HfTa5N6 [P-6m2]
functional: DFT (PBE)
near-Fermi-level density of states (DOS, window half-width ≈ 0.4 eV): 0.202 states/eV per atom

trigonal Cr$_{2}$WHfN$_{4}$ [P3m1, no. 156], -3% biaxial strain in the (0001) plane
functional: DFT (PBE)
remark: doubtful
near-Fermi-level density of states (DOS, window half-width ≈ 0.4 eV): 0.471 states/eV per atom

WHfV2O8 [Cmmm]
functional: DFT (PBE)
near-Fermi-level density of states (DOS, window half-width ≈ 0.4 eV): 0.476 states/eV per atom
spin polarisation of the electronic states near the Fermi level: 74.52 %
maximum site-projected spin moment: 1.192 μ_B

orthorhombic MoPt$_{2}$Si$_{3}$ [Pmc2$_{1}$, no. 26], +3% uniaxial strain along [100]
functional: DFT (PBEsol)
near-Fermi-level density of states (DOS, window half-width ≈ 0.4 eV): 0.212 states/eV per atom
total energy per atom referenced to zero strain: 9.167 meV/atom
uniaxial stress σ (positive in tension): 6.779 GPa

monoclinic Pb$_{3}$ZrNb$_{2}$O$_{9}$ [Pm, no. 6]
functional: DFT (PBE)
near-Fermi-level density of states (DOS, window half-width ≈ 0.4 eV): 0.302 states/eV per atom

monoclinic Ta$_{2}$ZrCN$_{2}$ [Cm, no. 8]
functional: PW91
near-Fermi-level density of states (DOS, window half-width ≈ 0.4 eV): 0.415 states/eV per atom

Fe3Mn6GeSi2 [P-3m1], -2.25% biaxial strain in the (0001) plane, other dimensions held
functional: WC
near-Fermi-level density of states (DOS, window half-width ≈ 0.4 eV): 0.883 states/eV per atom
spin polarisation of the electronic states near the Fermi level: 14.38 %
maximum site-projected spin moment: 1.991 μ_B

trigonal TaMoSeTe$_{3}$ [P$\bar{3}$m1, no. 164]
functional: RPBE
remark: doubtful
near-Fermi-level density of states (DOS, window half-width ≈ 0.4 eV): 0.445 states/eV per atom

WVO4 [P21/c]
functional: DFT (PBE)
near-Fermi-level density of states (DOS, window half-width ≈ 0.4 eV): 0.551 states/eV per atom
spin polarisation of the electronic states near the Fermi level: 28.07 %
maximum site-projected spin moment: 1.830 μ_B

ZrV3O8 [C2/m]
functional: DFT (PBEsol)
near-Fermi-level density of states (DOS, window half-width ≈ 0.4 eV): 0.532 states/eV per atom
spin polarisation of the electronic states near the Fermi level: 88.64 %
maximum site-projected spin moment: 1.044 μ_B

orthorhombic FeMnPtNi [Pmmm, no. 47], +1% biaxial strain in the (001) plane
functional: DFT (PBEsol)
near-Fermi-level density of states (DOS, window half-width ≈ 0.4 eV): 0.917 states/eV per atom
maximum site-projected spin moment: 3.135 μ_B
total energy per atom referenced to zero strain: 1.918 meV/atom
mean biaxial stress (tension positive): 2.465 GPa

orthorhombic Pb$_{3}$HfNb$_{2}$O$_{9}$ [Cmmm, no. 65], +2% uniaxial strain along [010]
functional: DFT (PBE)
near-Fermi-level density of states (DOS, window half-width ≈ 0.4 eV): 0.322 states/eV per atom
total energy per atom referenced to zero strain: 2.461 meV/atom
uniaxial stress σ (positive in tension): 2.803 GPa

trigonal InSb$_{4}$AlN$_{6}$ [P3m1, no. 156]
functional: DFT (PBEsol)
near-Fermi-level density of states (DOS, window half-width ≈ 0.4 eV): 0.341 states/eV per atom

rhombohedral Au$_{2}$In$_{3}$Sn [R3m, no. 160]
functional: revPBE
near-Fermi-level density of states (DOS, window half-width ≈ 0.4 eV): 0.345 states/eV per atom

rhombohedral Co$_{2}$Ni$_{3}$Si$_{10}$ [R$\bar{3}$m, no. 166], -1.6% biaxial strain in the (0001) plane
functional: DFT (PBEsol)
near-Fermi-level density of states (DOS, window half-width ≈ 0.4 eV): 0.207 states/eV per atom
total energy per atom referenced to zero strain: 7.464 meV/atom
mean biaxial stress (tension positive): -6.084 GPa

trigonal Ge$_{2}$Au$_{2}$Te$_{5}$ [P$\bar{3}$m1, no. 164], P-3m1 order with 29% unlike pairs
functional: vdW-DF2
near-Fermi-level density of states (DOS, window half-width ≈ 0.4 eV): 0.467 states/eV per atom